NbMoS4 in Cm, sheet, 1 layer
functional: PBE+D3(BJ)
avg. NN distance r_NN: 2.421 angstrom
thickness between the outermost atoms: 3.135 angstrom
cell length a: 3.245 angstrom
cell length b: 5.625 angstrom

tetragonal Nb4CrN5 in I4/mmm, #139, (001) surface plane, 11.0 Å slab
functional: vdW-DF-cx
remark: not the ground state
E_vac − E_F: 3.3 eV

L10 NiFe, (101) surface plane, 10.3 Å slab
functional: r²SCAN+rVV10
electronic density of states near the Fermi level (within about 0.2 eV): 0.724 states/eV per atom
spin polarization P close to the Fermi level: -58.72 %
largest local magnetic moment (spin contribution): 3.117 μ_B

orthorhombic PdNiGe2 in Pmm2, #25
functional: PET-OMat-S (machine-learned potential)
V/N: 15 Å³/atom

Pd2PtNi12 in C2/m
functional: EAM (force field)
Voigt–Reuss–Hill shear modulus: 66.01 GPa
Young's modulus (Voigt–Reuss–Hill average): 175.8 GPa
ω_max(Γ) of the simulation cell: 299.0 cm^-1
mixing energy relative to PdNi4 and PtNi4 in the R-3m structure: 12.30 meV/atom
Poisson's ratio from the Hill-averaged bulk and shear moduli: 0.332
aggregate compressional wave velocity V_P: 5.006 km s⁻¹

rhombohedral PbSnSeTe in R3m, #160, (11-20) surface plane, 6.6 Å slab
functional: DFT-PBE
electron affinity χ: 4.0 eV

nitratine (sodium nitrate), Zn_Na, 1 of 8 replaced
functional: DFT-PBEsol
cell length a: 5.018 angstrom
unit cell dimension c: 16.46 angstrom
mean distance between the dopant and its 6 nearest neighbours: 2.138 angstrom
volume change per atom: -3.548 %

tetragonal Al3BN4 in P-42m, #111, H_i[0], (001) biaxial strain ε = +2.4%, 32-atom cell, relative to the pure elements
functional: MACE-MPA-0+D3(BJ) (machine-learned potential)
formation energy E_f: 0.2 eV